Simulation summary

compound, system, method, remark, result
Mo(110) (clean surface), "surface Mo atom (bonded to 10 Mo, and to N of the adsorbate; 0.1 Å above the adsorbate-free surface's top heavy atom; one of 2 alike) beside the adsorbed product of the step SiMe3* → SiMe2* + Me* (earlier: SiMe3(NMe2) dissociates at its bond to NMe2), adsorbed at an areal density of 0.89/nm²", r2SCAN on r2SCAN+rVV10 geometries, the product may have lower forms, Bader atomic charge q(Mo) in the electronic ground state 0.26 e; q_Bader(Mo) with the core hole (hole charge included) -0.18 e
clean amorphous InGaZnO₄, "N atom (bonded to 2 C and Hf, and to In of the surface) of intact adsorbed Hf(NMe2)4, adsorbed at an areal density of 0.86/nm²", r2SCAN ΔSCF on r2SCAN+rVV10 geometries, "its lab check passed, but had no case like this; one small patch, and a learned potential made the glass; partly dissociated, with a bond stretched by over 18%", nitrogen 1s ionisation energy referred to the adsorbate-free surface's vacuum level after calibration against a single measured line 403.89 eV
Cr single atom on defective free-standing 1H-WS₂ monolayer with a four-atom vacancy (1 W + 3 neighbouring S) cut from the upper side, "at the site where it settles coming from above, 77 atoms per repeat unit of the sheet", r2SCAN+rVV10, -, HOMO energy relative to the vacuum level on the atom's side -5.73 eV; LUMO energy relative to the vacuum level on the atom's side -5.29 eV
"EtCOOH adsorbed on Ru(0001), with a quarter layer of O in hcp hollows (2×2)", "non-dissociative adsorption, θ = 0.99 nm⁻²", vdW-DF2, -, shortest O(adsorbate)-Ru(surface) bond length 2.23 Å
"dissociative electron ionisation of an isolated TiH₂F₂ molecule giving neutral TiHF₂, H⁺ and 2 outgoing electrons", -, CCSD(T)//ωB97X-D3(BJ), not checked against measurements, 0 K thermochemical limit for the reaction 16.04 eV
amorphous SiOCN containing 11 atomic percent hydrogen (modeled as Si₄₀O₄₀N₁₈C₁₀H₁₄), "reaction Si-N + HCl → Si-Cl + H-N of one molecule with one Si-N bond, at a typical bond of length 1.74 Å, where the Si under attack has 3 O and 1 N neighbors and the departing N has 1 H and 2 Si, at 107° and 139° to the bond", transition-state theory on r2SCAN+rVV10, not checked against measurements; the glass is a bond-switching model; the attacked bond doesn't fully break; no tunnelling or back reaction, "pre-exponential factor including the ZPE term at 25 °C (log10 of the value in s⁻¹) 12.6; log10(k/s⁻¹) at 400 °C, with the molecule already next to the bond -2.4; common logarithm of the rate per bond in s⁻¹ at sorption equilibrium with 1 bar of gas at 400 °C -5.7; pre-exponential factor including the ZPE term at 400 °C (log10 of the value in s⁻¹) 12.1; log10(k/s⁻¹) at 900 °C, with the molecule already next to the bond 3.6; common logarithm of the rate per bond in s⁻¹ at sorption equilibrium with 1 bar of gas at 900 °C -1.0"
monoclinic ZrO₂(-111) hydroxylated to 4.5 bridged OH groups/nm², "surface Zr atom (bonded to 6 O, and to O of the adsorbate; 1.6 Å below the adsorbate-free surface's top heavy atom) beside reacted BuPO3H2 (split into C4H10O3P (on Zr) and H (on O)), adsorbed at an areal density of 0.75/nm²", r2SCAN on r2SCAN+rVV10 geometries, other products may be lower, Bader atomic charge q(Zr) in the electronic ground state 2.65 e; q_Bader(Zr) with the core hole (hole charge included) 2.70 e
neutral gas-phase Na atom, "unrestricted Kohn–Sham, lowest solution located", scalar-relativistic r2SCAN, -, net number of unpaired spins 1; highest occupied orbital energy -3.11 eV
"O-vacancy complex with 2 N in place of 2 neighboring O, near the interface between amorphous Al₂O₃ and the amorphous InGaZnO₄ beneath it", "a-Al₂O₃ side of interface 1, d = 0.6 Å", r2SCAN, one site in one model; a nearby site is lower; a lower state of another sort isn't counted; the defect moves or rebonds away from this site; includes a wider rearrangement of the stack; the same calculation in HSE06 missed its lab check, "Et − Ev (+4/+1), a-InGaZnO₄ 0.85 eV; Et − Ev (+4/0), a-InGaZnO₄ 0.88 eV"
O vacancy in the near-interface region of SiO₂ on polar-face 4H-SiC, "a-SiO₂/4H-SiC(000-1) C-face, interface 2, 3.8 Å into the a-SiO₂, site bonded to 2 Si", r2SCAN, one site in one model; a metastable level in HSE06; the same calculation in HSE06 missed its lab check, (+2/+1) charge transition level above the VBM of 4H-SiC 1.55 eV; (+1/0) charge transition level above the VBM of 4H-SiC 0.34 eV
TaF₅* + AlI₂* → TaF₄* + AlFI₂* step on the (110) surface of Al₃Ta with Al termination, -, rev-vdW-DF2, -, "Ta-F bond length in the transition state (breaking bond) 2.60 Å; r(F···Al) of the newly forming bond in the transition structure 2.63 Å; magnitude of the TS imaginary frequency with the slab atoms held fixed 150 cm^-1; q_ads(TS), net Bader charge -2.59 e; ZPE correction to the forward barrier -0.02 eV"
O₂ on W(110) with one threefold-hollow O per two surface W atoms in a (2×1) arrangement, "coverage 0.88 per nm², reacted: split into 2 × O (on W), 1 O-O bond opened", vdW-DF2, not checked against measurements; other products may be lower, "reaction energy for chemisorption from the gas, with reaction at the surface (negative = exothermic) -7.41 eV"
the reaction NHN* → NH* + N* on Rh(111), -, harmonic transition-state theory on RPBE//rev-vdW-DF2, -, "base-10 logarithm of the forward reaction rate constant in s⁻¹ at 200 °C 0.7; base-10 logarithm of the forward reaction rate constant in s⁻¹ at 300 °C 2.9; base-10 logarithm of the forward reaction rate constant in s⁻¹ at 400 °C 4.4; log10 of the reverse rate constant in s⁻¹ at 300 °C, per site at unit coverages -7.6"
vitreous Si₃N₄, "reaction Si-N + H2S → Si-SH + H-N of one molecule with one Si-N bond, breaking one 1.78 Å bond, chosen for its low saddle-point energy, between an attacked Si with 4 N ligands and a leaving N linking 3 Si at 116° and 125° to the bond", PBE0-D3(BJ) on r2SCAN+rVV10 geometries, the same calculation in r2SCAN+rVV10 missed its lab check on reaction energies; a learned potential made the glass; other bonds change too; the molecule splits at another bond first; the attacked bond doesn't fully break, reaction energy relative to the gas-phase molecule and the pristine glass (negative = exothermic) 1.89 eV
the gas-phase dissociative ionization e⁻ + RhMeF → RhMe⁺ + F + 2 e⁻, -, B2GP-PLYP-D3(BJ)//ωB97X-D3(BJ), not checked against measurements; spin-contaminated, 0 K thermochemical limit for the reaction 11.78 eV
"SiH2Me2 adsorbed on hydroxylated α-Al2O3(0001), with 15.3 bridging OH per nm²", "non-dissociative adsorption, θ = 0.73 nm⁻²", rev-vdW-DF2//r2SCAN+rVV10, not checked against measurements, adsorption energy (negative if bound) -0.37 eV